| Compound | Symmetry | Case | expt. | Theory | Remark | Result |
|---|---|---|---|---|---|---|
| tetragonal Mg₃MnTe₄ (magnesium manganese telluride) | P4̄m2 | transition: Néel | - | r2SCAN fit to orders | - | mean-field T_N from exchange constants fitted to magnetic orderings 187 K; Curie–Weiss temperature ΘCW from exchange parameters fitted to magnetic orderings -206 K; magnon bandwidth from energy mapping 20 meV; magnon velocity from energy mapping 9.0 km/s |
| tetragonal Ca₂LaAgF₈ (calcium lanthanum silver fluoride) | P4/mmm | (111) surface plane | - | r2SCAN | - | specific surface energy 0.45 J/m^2 |
| monoclinic intermetallic Ta₆Mo | C2/m | (100) surface plane | - | r2SCAN | - | electron work function 4.12 eV |
| BaSrCoN2 | C2/m | (31-2) surface | - | r2SCAN | - | specific surface energy 0.50 J/m^2 |
| hexagonal Co₂SbTe₂ | P6₃/mmc | - | - | r2SCAN+rVV10 | - | E_form -0.11 eV per atom |
| antiperovskite Ca₃BiN | - | - | - | a calculation of effective masses (r2SCAN on HSE06's structure, without spin-orbit coupling) | - | splitting between the spin-up and spin-down valence band maxima 0.00 eV |
| cubic Ba₂CaTeO₆ | Fm3̄m | - | density 6.04 g/cm³ (perovskite-type, X-ray density) | HSE06 | - | calculated direct band gap 5.35 eV; calculated Eg (with SOC) 5.35 eV; ρ_calc 6.03 g/cm^3; decomposition energy ΔEd (compound minus competing phases) -76 meV per atom |
| orthorhombic AlI₃Cl₄ | Pmn2₁ | (001) surface plane | - | r2SCAN+rVV10 | - | specific surface energy 0.08 J/m^2 |
| monoclinic In₂HfS₃ (indium hafnium sulfide) | P2₁/m | - | - | rev-vdW-DF2 | - | E_form -1.02 eV per atom |
| rhombohedral Ra₃CdO₄ (radium cadmium oxide) | R3̄c | - | - | r2SCAN | - | V/N 21.2 A^3/atom |
| AgGaO2 | Pna21 | - | - | DD-r2SCANH with spin-orbit coupling | - | Eg^dir − Eg (DD-r2SCANH) 0.08 eV |
| orthorhombic LiGaSe₂ (lithium gallium selenide) | Pna2₁ | - | - | r2SCAN | - | maximum directional lattice thermal conductivity at 300 K from the Boltzmann transport equation with r2SCAN 8.49 W/m·K; increase in κL from natural abundance to isotopically pure at 300 K in r2SCAN 3.31 % |
| monoclinic Mg₃FeO₄ (magnesium iron oxide) | C2/m | - | - | r2SCAN+U | - | ρ_calc 4.19 g/cm^3; decomposition energy ΔEd (compound minus competing phases) 12 meV per atom |
| rhombohedral BiSb₃Se₆ | R3m | - | - | HSE06+D3 | - | calculated direct band gap 0.19 eV; ρ_calc 6.70 g/cm^3; decomposition energy ΔEd (compound minus competing phases) 19 meV per atom |
| cubic Sr₃MgO (strontium magnesium oxide) | Pm3̄m | - | - | r2SCAN | the magnetic order is undecided | maximum local magnetic moment 0.08 μ_B; magnetization 0.03 T; magnitude of the spin polarization at the Fermi level 12 % |
| orthorhombic Li₂SnTeO₆ | Pnn2 | - | - | r2SCAN+rVV10 | - | elastic shear modulus 66 GPa; modulus of elasticity 166 GPa |
| monoclinic RhSbAs | P2₁/c | - | - | r2SCAN | - | net magnetic moment μ 0.00 μB per atom |
| MgGa2GeN4 | I-42m | - | - | evGW0 | - | calculated VBM–CBM gap 3.96 eV |
| Nb4Co4Si7 | I4/mmm | (211) surface, no spin | - | r2SCAN | - | specific surface energy 2.40 J/m^2 |
| orthorhombic Y₃AuO (yttrium gold oxide) | Pnma | (121) surface plane | - | r2SCAN+rVV10 | - | specific surface energy 1.47 J/m^2 |
| triclinic Zn₆VO₄(PO₄)₃ | P1 | - | - | Boltzmann equation in r2SCAN | - | coherence fraction κC/(κP + κC) at 300 K from r2SCAN BTE calculations 13.71 %; ratio of maximum to minimum directional lattice thermal conductivity at 300 K from the Boltzmann transport equation with the r2SCAN functional 1.37; smallest principal value of the lattice thermal conductivity tensor at 300 K calculated with the r²SCAN functional 1.90 W/m·K; average relative linewidth ⟨Γ/ω⟩ at 300 K from the r2SCAN phonon Boltzmann equation 3.20 %; orientation-averaged phonon thermal conductivity at 300 K from r²SCAN Boltzmann transport calculations 2.17 W/m·K |
| Nb2BN | Cmcm | - | - | r2SCAN | - | 300 K resistivity of 8-nm-wide square nanowires from r2SCAN, corrected for spin-orbit interaction where applicable 31.8 μΩ cm; Drude momentum relaxation time of electrons at 300 K in r2SCAN, with any spin-orbit coupling correction included 8.8 fs; Ziman resistivity ρe-ph at T = 77 K (r²SCAN plus SOC correction, if any) 3.14 μΩ cm; ħω_p (r2SCAN, incl. any SOC correction) 4.78 eV; temperature coefficient of the phonon-limited resistivity at 300 K (r2SCAN, with any spin-orbit correction) 0.397 % per K; electrical resistivity anisotropy ratio (max/min) 2.43 |
| BaSn3O4 | P-62c | (11-20) surface | - | r2SCAN | - | specific surface energy 0.45 J/m^2 |
| orthorhombic CaYO(BO₃) | Pnma | - | - | strained cells' stresses (r2SCAN) | - | AMSET input longitudinal modulus 169 GPa |